{"compound": "diamond cubic elemental silicon", "space_group": "Fd3̄m", "system": "Sn–As defect pair (Sn_Si–As_Si), charge +1, atom: Sn with 3 Si at 2.53 Å and 1 As at 2.61 Å, part of the defect", "method": "PBEsol ΔSCF on r2SCAN geometries", "remark": "such values missed their lab check, which had only other elements; one k-point can split like atoms by about 0.3 eV", "Sn 3d core-level shift with respect to Sn_Si in the 0 charge state [eV]": 0.63}
{"compound": "rutile tin(IV) oxide", "space_group": "P4₂/mnm", "system": "N–F defect pair (N_O–F_O), charge 0, atom: Sn with 1 N at 2.00 Å, 4 O at 2.03 to 2.08 Å and 1 F at 2.27 Å, 2.0 Å from the defect", "method": "r2SCAN ΔSCF", "remark": "such values missed their lab check, which had only other elements", "Sn 3d BE shift vs. pristine crystal [eV]": -0.12, "Sn 3d BE shift due to initial-state effects, relative to the perfect lattice [eV]": -0.03, "ΔEB(Sn 3d) due to final-state effects (vs. the pristine host) [eV]": -0.09}
{"compound": "monoclinic hafnium(IV) oxide", "system": "N–Sn defect pair (Nᵢ–Sn_Hf), charge -1, on the O site with 3 Hf at 2.04 to 2.14 Å, atom: Sn with 1 N at 2.06 Å and 6 O at 2.07 to 2.29 Å, part of the defect", "method": "HSE06 ΔSCF on r2SCAN geometries", "remark": "such values missed their lab check, which had only other elements", "Sn 3d core-level shift with respect to Sn_Hf in the 0 charge state [eV]": -0.39}
{"compound": "α-quartz silicon(IV) oxide", "space_group": "P3₂21", "system": "Cu–Sn defect pair (Cuᵢ–Sn_Si), charge +1, atom: Sn with 4 O at 1.89 to 1.99 Å, part of the defect", "method": "HSE06 ΔSCF on r2SCAN geometries", "remark": "such values missed their lab check, which had only other elements", "Sn 3d core-level shift with respect to Sn_Si in the 0 charge state [eV]": 1.17}
{"compound": "indium gallium zinc oxide", "space_group": "P2/m", "system": "Sn–N defect pair (Sn_Ga–N_O), Ga and Zn ordered in rows, charge 0, on the O site with 2 Ga at 1.88 to 2.15 Å and 2 Zn at 1.97 Å, atom: Sn with 4 O at 1.99 to 2.05 Å and 1 N at 2.06 Å, part of the defect", "method": "PBEsol ΔSCF on r2SCAN geometries", "remark": "such values missed their lab check, which had only other elements", "Sn 3d core-level shift with respect to Sn_Ga in the +1 charge state [eV]": -0.93}
{"compound": "wurtzite ZnO", "space_group": "P63mc", "system": "Ga on Zn's site next to Sn on Zn's site, charge +1, atom: Sn with 4 O at 2.12 to 2.47 Å, part of the defect", "method": "HSE06 ΔSCF on r2SCAN geometries", "remark": "such values missed their lab check, which had only other elements", "Sn 3d core-level shift with respect to Sn_Zn in the +2 charge state [eV]": -2.16}
{"compound": "bixbyite diindium trioxide", "space_group": "Ia3̄", "system": "F–Sn defect pair (Fᵢ–Sn_In), charge 0, on the In site with 6 O at 2.18 Å, atom: Sn with 6 O at 2.01 to 2.11 Å, part of the defect", "method": "HSE06 ΔSCF on r2SCAN geometries", "remark": "such values missed their lab check, which had only other elements", "Sn 3d core-level shift with respect to Sn_In in the +1 charge state [eV]": -0.45}
{"compound": "cubic diamond (carbon)", "system": "Sn–O defect pair (Sn_C–O_C), charge 0, atom: Sn with 1 O at 1.88 Å and 6 C at 1.90 to 2.49 Å, part of the defect", "method": "PBEsol ΔSCF on r2SCAN geometries", "remark": "such values missed their lab check, which had only other elements", "Sn 3d core-level shift with respect to Sn_C in the 0 charge state [eV]": 0.14}